Simulation summary

Task: estimate the TM result for WSi (space group P2₁3).
Answer: density of states within about 0.2 eV of the Fermi energy 0.572 states/eV per atom